First-principles data

Mg2(SeO3)F2 (space group Pnma) by r²SCAN → mean Bader basin volume (Mg) 4.7 Å³, mean Bader basin volume (Se) 14.0 Å³, mean Bader basin volume (O) 14.4 Å³, mean Bader basin volume (F) 13.7 Å³
Ti6Co2Ir (space group Immm) by r²SCAN → reflectance (450 nm) 56 %, reflectance (550 nm) 58 %, reflectance (633 nm) 58 %, reflectance (650 nm) 59 %
Hf3TiSi4 (space group Pm) by r²SCAN → electrons per atom (filled shells, Hf 5d) 3.4, band centre from the Fermi level (filled shells, Hf 5d) -2.77 eV, electrons per atom (filled shells, Ti 3d) 3.0, band centre from the Fermi level (filled shells, Ti 3d) -1.95 eV, electrons per atom (filled shells, Si 3p) 2.9, band centre from the Fermi level (filled shells, Si 3p) -4.11 eV
Ca2HfTiO6 (space group P21/c) by r²SCAN → r2SCAN gap without the coupling 3.46 eV
Pd2ZnSi (space group Cmcm) by r²SCAN → unscreened plasma energy of free electrons 4.84 eV, least unscreened plasma energy over polarisations 4.31 eV, lowest plasmon 15.54 eV, plasmonic quality −ε1/ε2 at 633 nm 0.09, sunlight absorbed by an opaque piece 39 %, daylight through a 10 nm film 24 %
Sr4As2Te (space group Fd-3m) by r2SCAN+rVV10 → quadrupole coupling size (As) 30.9 MHz, highest NQR line (As) 15.5 MHz, field gradient Vzz (Te) 0.00 ×10²¹ V/m²
Sc8Ga2Bi (space group C2/m) by r²SCAN → log moment slope with log volume 0.67, hydrostatic bulk modulus 65.9 GPa
GdAgOSe (space group P4bm) by r²SCAN → mean Bader basin volume (Ag) 18.6 Å³, mean Bader basin volume (Gd) 15.8 Å³, mean Bader basin volume (O) 12.6 Å³, mean Bader basin volume (Se) 28.0 Å³
BaMg2Zn2 (space group C2/m) by r²SCAN (remark: metallic, and in good metals electrons carry most of the heat) → electronic thermal conductivity by Wiedemann Franz at 300 K (PBEsol) 20 W/(m K), bulk over shear modulus 1.93, longitudinal sound speed 3.52 km/s, transverse sound speed 1.95 km/s, mean sound speed 2.17 km/s, Debye temperature 215 K, minimum lattice thermal conductivity 0.46 W/(m K)
Sc4Ta2In3N3 (space group C2/c) by r²SCAN → calculated band gap 0.00 eV
Sc5RhZn4 (space group P4/mmm) by r²SCAN → resistivity times mean free path along worst axis 13.2 ×10⁻¹⁶ Ω m²
MoRh5 (space group Cmmm) by r²SCAN → field gradient Vzz (Mo) 1.51 ×10²¹ V/m², field gradient's asymmetry (Mo) 0.33, quadrupole coupling size (Mo) 0.801 MHz, highest NQR line (Mo) 0.236 MHz
K2AgH3 (space group Cmce) by r²SCAN → hole mass (along a) 0.70 m_e, hole mass (along c) 41 m_e
Sr2NiPdIn4 (space group Amm2) by r²SCAN → width of hyperbolic range 0.00 eV, mean interband ε2 from 800 to 2500 nm 31
Mg5Au2 (space group C2/c) by r²SCAN → states at the Fermi level 0.31 per eV per atom
Ca2TiPd3As4 (space group P-4m2) by r²SCAN → resistivity times mean free path along worst axis 410 ×10⁻¹⁶ Ω m², spin polarisation of current 4 %